hydroxylated monoclinic HfO2(001), with 7.6 bridging OH per nm², band of the antisymmetric Hf-O stretch of O bonded to three Hf (mixed with the skeletal bend at Hf bonded to Cl and four O; Hf-O stretch of O bonded to two Hf; the 2nd highest in wavenumber of 3 such; one mode per cell) at the reacting site after the step O-H* + (O)2HfCl2* → (O)3HfCl* + HCl (earlier: HfCl4 binds at O-H and loses Cl as HCl, then the grafted group loses Cl as HCl to another O-H; one surface proton had also moved), 1.1 nm² cell
functional: rev-vdW-DF2
remark: such values missed their lab check in r2SCAN+rVV10; the product may have lower forms; less sure, as it couples to atoms that were held
vibrational frequency in the harmonic approximation: 658 cm^-1

amorphous SiO2 with 4.1 OH per nm², band of the twist of CH2 bonded to C and N (the lower in wavenumber of 2 such; one mode per cell) at the reacting site after the step O-H* + SiMe3(NEt2) → O-SiMe2(NEt2)* + CH4, 1.5 nm² cell
functional: PBEsol
remark: such values missed their lab check in r2SCAN+rVV10; one small patch, and a learned potential made the glass; the product may have lower forms
vibrational frequency in the harmonic approximation: 1271 cm^-1

Ru(0001), with a quarter layer of O in hcp hollows (2×2), band of the Si-O stretch of O bonded to three Ru and Si (mixed with the symmetric Ru-O stretch of O bonded to three Ru and Si; one mode per cell) at the reacting site after the step SiMe3(NMe2) → SiMe3* + NMe2*, supercell cross-section 1.0 nm²
functional: rev-vdW-DF2
remark: such values missed their lab check in r2SCAN+rVV10; the product may have lower forms
vibrational frequency in the harmonic approximation: 780 cm^-1

β-Si3N4(0001) (NH2: 6.0 nm⁻², NH: 6.0 nm⁻²), band of the C-C stretch of CH bonded to two C (mixed with the Si-C stretch of C bonded to two C and Si; bend of CH bonded to two C; the 3rd highest in wavenumber of 3 such; one mode per cell) at the reacting site after the step N-H* + SiPh(OMe)3 → N-SiPh(OMe)2* + MeOH, supercell cross-section 1.5 nm²
functional: rev-vdW-DF2
remark: such values missed their lab check in r2SCAN+rVV10; the product may have lower forms
vibrational frequency in the harmonic approximation: 1108 cm^-1